Crystal & Symmetry & Case & Theory & Remark & Result \\
\hline
Pca21-phase Hf$_{0.5}$Zr$_{0.5}$O$_2$ doped with 6.25% La and 3.12% Ti (cation-site basis) and containing 1.56% compensating O vacancies (O-site basis) & - & stress-free, one quasi-random Zr15Hf14La2TiO63 cell, uniform polarization reversal with oxygen crossing the cation planes, through Pbcm & PBEsol & the same calculation in r2SCAN+rVV10 missed its lab check; real films switch at far lower fields & intrinsic coercive field from the path's steepest slope (forward) 15.2 MV/cm; intrinsic coercive field from the path's steepest slope (backward) 15.0 MV/cm \\
zinc-blende SiGe & F-43m & Se$_{\mathrm{Si}}$, an ordered alloy, in its lowest form at each charge & HSE06 & not checked against measurements & transition level above valence band (+1/0) 0.76 eV; pressure coefficient of the transition level's height above the valence band (+1/0) -1 meV/GPa; pressure coefficient of the transition level's depth below the conduction band (+1/0) -16 meV/GPa \\
NMe3 adsorbed on hydroxylated monoclinic HfO2(-111), with 2.3 terminal OH and 2.3 bridging OH per nm² & - & coverage 0.76 per nm², intact & r2SCAN+rVV10 & - & net Bader charge on the adsorbate 0.04 e; vacuum level shift on adsorption -0.41 eV \\
amorphous AlOF (a-AlOF) & - & reaction Al* + 3 F* + 3 H2(g) → Al vacancy + AlH3(g) + 3 HF(g) at a top Al atom (originally bonded to 4 F and 2 O), in a rebuilt form of the surface, 1.39 nm² cell & RPBE//r2SCAN+rVV10 & r2SCAN+rVV10 missed its lab check on which materials etch; one site of one small amorphous model & overall reaction energy per atom removed 7.84 eV \\
HCOOH* → HCOO* + H* on Mo(110) precovered with 8.9 Cl/nm² & - & 1.12 nm² cell & optB88-vdW//rev-vdW-DF2 & not checked against measurements; the layer rearranges into a higher form than its reference, and a lower one may exist & reaction energy (each species adsorbed separately) -0.17 eV \\
a-SiC:H with 42 at.% H (modeled as Si$_{40}$C$_{44}$H$_{60}$) & - & reaction Si-CH3 + NH3 → Si-NH2 + CH4 of one molecule with one Si-CH3 bond, at one 1.86 Å bond picked for a low product, with the attacked Si bonded to 4 C, and the leaving C to 3 H and 1 Si at angles of 107°, 113° and 114° to the bond & PBE0-D3(BJ) on r2SCAN+rVV10 geometries & the same calculation in r2SCAN+rVV10 missed its lab check on reaction energies; the glass is a bond-switching model & reaction energy (from the free gas and the empty glass, with the by-product removed to the gas, negative if favourable) -0.75 eV \\
Zr & P63/mmc & Sc on Zr's site at the I2 stacking fault on (0001) & r²SCAN & this method missed its lab check & change in the fault energy per 1% of sites (estimated for a dilute random solution) 4.1 mJ/m² \\
non-crystalline SiO$_2$ with 4.1 surface OH groups per square nanometer & - & reaction [CHO2]* + HfCp(NMe2)3 → NMe2* + [CHO2]Hf(C5H5)(NMe2)2 (HfCp(NMe2)3 = (cyclopentadienyl)tris(dimethylamido)hafnium) at a full inhibitor layer of HCOOH (bound by HCOOH + OH* → CHO2* + H2O; 4.1 per nm²), less one molecule per cell,, 1.45 nm² cell & HSE06-D3(BJ)//r2SCAN+rVV10 & not checked against measurements; one patch of a glass that a learned potential made; the separated products may be too high; the slab has a lower form & reaction energy (from the separated reactants to the separated products) -0.71 eV \\
As-doped Si$_3$Ge (P-4m2, 1.5×10²¹ cm⁻³, 4.17% of Si sites substituted) & - & ordered alloy, periodic array of neutral dopants, site beside 2 Si and 2 Ge, at the undoped r2SCAN lattice, site symmetry mm2 & r²SCAN & not checked against measurements; another form is close in energy, and other methods may prefer it & change from spin-orbit coupling in the Fermi level's depth in the band (undoped host with as many electrons in rigid bands) 0.000 eV \\
alpha-Al2O3 & R-3c & Zr on Al's site, charge -1, spin 1, about C3 symmetry, nucleus: Zr with 6 O at 2.12 to 2.23 Å, part of the defect and with the most spin & r2SCAN on HSE06 geometries & hardly checked against measurements for such a metal; the orbital term is left out, and may be large; the isotropic part lacks core polarization; in a test radical the isotropic part was over 25% off the all-electron value & axial ⁹¹Zr hyperfine coupling b (A∥ = a + 2b) 7.75 MHz \\
amorphous In-Ga-Zn-O (In:Ga:Zn = 5:1:6) & - & O atom (neighbours Ga at 1.88 Å (which has 4 O), Zn at 2.02 Å (4 O), In at 2.15 Å (6 O), Zn at 2.19 Å (5 O)), defect-free, quenched sample 2, 1 eV broadening, energy scale calibrated to ZnO's measured peak & r2SCAN with half a core hole & not checked against measurements; a learned potential made the glass & peak cross-section of the O K-edge absorption (1st of 2 peaks) 1.30 Mb; peak cross-section of the O K-edge absorption (2nd of 2 peaks) 1.06 Mb \\
TaTe$_4$ (tantalum tetratelluride) & P4/mcc & r2SCAN structure & r2SCAN + SOC + Boltzmann transport with a constant mean free path & the same calculation in r2SCAN missed its lab check; without dispersion, so weakly bound layers or chains may lie too far apart; so anisotropic that a polycrystal's value can lie far from the mean & ordinary weak-field Hall coefficient at 295 K (negative if electron-like) (field along a) -6.68 ×10⁻¹⁰ m³/C; ordinary weak-field Hall coefficient at 295 K (negative if electron-like) (field along c) -30.4 ×10⁻¹⁰ m³/C; ordinary weak-field Hall coefficient at 295 K (negative if electron-like) (averaged over directions) -14.6 ×10⁻¹⁰ m³/C \\
InGaZnO$_4$ (indium gallium zinc oxide) & P2/m & V$_{\mathrm{O}}$–V$_{\mathrm{Ga}}$, Ga and Zn ordered in rows, charge -1, on the O site with 2 Ga at 1.88 to 2.15 Å and 2 Zn at 1.97 Å, atom: O with 1 Ga at 1.79 Å and 2 Zn at 1.88 to 2.02 Å, 2.2 Å from the defect & r2SCAN ΔSCF & such values missed their lab check & core-level O 1s binding-energy shift (relative to the same site in the perfect crystal) -1.64 eV; core-level O 1s binding-energy shift (relative to the mean over O's sites in the perfect crystal) -1.37 eV; initial-state part of the O 1s shift (relative to the same site in the perfect crystal) -1.66 eV; final-state (screening) part of the O 1s shift (relative to the same site in the perfect crystal) 0.02 eV \\
gaseous WOCl2 & - & name: dichlorooxotungsten & PBE0-D3(BJ)//ωB97X-D3(BJ) & the singlet is spin-contaminated, so the true gap may differ much; a ground state's spin is unsure & electronic energy of the singlet relative to the triplet 0.13 eV \\
GeCl$_4$ adsorbed on the clean Ru(0001) surface & - & coverage 0.99 per nm², reacted: split into GeCl (on Ru) and 3 × Cl (on Ru), 3 Ge-Cl bonds opened & rev-vdW-DF2 & - & shortest bond from adsorbate Ge to surface Ru 2.46 Å \\
pristine TiN(100) & - & tricarbonyl(trimethylenemethane)ruthenium adsorbed on a full inhibitor layer of HCOOH (bound by HCOOH → CHO2* + ½ H2; 5.6 per nm²), less one molecule per cell,, 1.78 nm² cell & optB88-vdW//r2SCAN+rVV10 & not checked against measurements & molecular adsorption energy (negative if bound) -1.09 eV \\